r2SCAN gives interstitial O in amorphous InGaZnO4 (at a site where it rests at charge 0 as a peroxide ion, with O bonded to In at 2.12 Å, In at 2.16 Å, and O bonded to In at 2.11 Å) (remark: a learned potential made the glass; not checked against measurements, and a related check on crystals missed; the RPA puts such levels lower in energy; one site in one model) a transition level (0/2-) below Ec of 0.87 eV.